Simulation summary

| crystal | system | theory | remark | initial-state O 1s binding-energy shift (relative to its element's mean in the defect-free film) [eV] | initial-state O 1s binding-energy shift (relative to the same atom without the defect) [eV] |
|---|---|---|---|---|---|
| amorphous InGaZnO4 of low density (5.24 g/cm³) | O atom (bonded to 2 In and 1 Ga; 3.52 Å from the defect) at interstitial H (charge -1; as a hydroxyl; nearest metals In at 2.5 Å, In at 2.7 Å, Zn at 2.8 Å, In at 2.8 Å and In at 3.1 Å) | r2SCAN | not checked against measurements; a learned potential made the glass; metals trap two of the electrons, and in HSE06 such forms are almost never as stable as charge +1; includes a lasting rearrangement of the glass; without the cell's charged background, about 0.2 eV higher per unit of positive charge; with the core hole its sign may differ | 0.10 | 0.23 |